Calculated properties

Compound; System; Theory; Remark; Aluminum-27 A-tensor principal value closest to zero [MHz]; Intermediate-magnitude principal value of the ²⁷Al hyperfine tensor [MHz]; ²⁷Al principal hyperfine constant Aii (largest in magnitude) [MHz]
w-AlN; Ir_Al, charge -1, spin 3/2, about C3v symmetry, nucleus: Al with 4 N at 1.88 to 1.90 Å, 5.3 Å from the atom with the most spin, mean of 6 alike; DFT-HSE06; the isotropic part lacks core polarization; 0.90; 0.94; 1.41